With PBEsol, we obtain for Y$_{4}$Ni$_{4}$Ga in C2/m an elastic Debye temperature of 249.9 K.
With rVV10, we obtain for C$_{10}$H$_{8}$Cl$_{2}$CuI$_{2}$N$_{2}$ in P-1 (under uniaxial strain of +1.5% in the [100] direction, other dimensions fixed) (remark: doubtful) an electron effective mass of 3.53 m_e.
Calculations on SrInAlS4 in P4/nbm with r2SCAN yield a volume of 25.6 Å³/atom.
With PET-OMat-S (machine-learned potential), we obtain for Mg3CdS4 in P-43m a volume of 23.8 Å³/atom.